First-principles data

amorphous InGaZnO₄ cooled from the melt at 270 K/ps, In atom (with a share of the trapped electrons; neighbours O at 2.14, 2.28, 2.29, 2.37 and 2.50 Å; nearest metal Zn at 2.75 Å; 2.65 Å from the defect) at interstitial H (charge -1; as a hydroxyl; nearest metals Zn at 2.4 Å, Ga at 2.4 Å, Ga at 2.5 Å, In at 2.7 Å and Zn at 2.7 Å) by DFT-r2SCAN (remark: such values missed their lab check, which had only other elements; a learned potential made the glass; the structure isn't a minimum in HSE06; it may ionize in a larger cell; metals trap two of the electrons, and in HSE06 such forms are almost never as stable as charge +1) → quadrupole coupling constant C_Q of ¹¹⁵In -289 MHz, asymmetry parameter of the nuclear quadrupole interaction 0.58